Computed values

With r2SCAN+rVV10, we obtain for a surface Ru atom (bonded to 2 H and 9 Ru, and to Cl of the adsorbate; level with the adsorbate-free surface's top heavy atom; one of 3 alike) beside reacted Cl2 (split into 2 × Cl (on Ru)) on (0001) surface of ruthenium with every fcc hollow occupied by one hydrogen atom (coverage 0.99 per nm²) (remark: other products may be lower) a Ru–H bond length of 1.89 Å, a shortest Ru-Ru bond distance of 2.61 Å, a longest Ru–Ru bond length of 2.77 Å and a r(Ru_surf–Cl_ads) of 2.46 Å.